DFT results

monoclinic CuH10C10P2O2I in No. 5 / r2SCAN+rVV10 shifted to the HSE06 gap / refractive index at long wavelengths 1.99 / electronic permittivity 3.96 / refractive index at 589 nm 2.09 / birefringence at long wavelengths 0.354 / birefringence at 589 nm 0.434 / Abbe number 12